DFT results

Within HSE06, cubic cobaltous oxide (Fm$\bar{3}$m) is found to have a band gap by HSE06 of 3.48 eV.

Within HSE06, CuO$_{8}$RbS$_{2}$ (P321) is found to have a band gap by HSE06 of 1.54 eV.

Within HSE06, Fe$_{2}$Na$_{3}$O$_{4}$ (C222$_{1}$) is found to have a band gap by HSE06 of 1.90 eV.

Within HSE06, Cr$_{3}$H$_{2}$O$_{8}$Ru (C2/m) is found to have a band gap by HSE06 of 1.14 eV.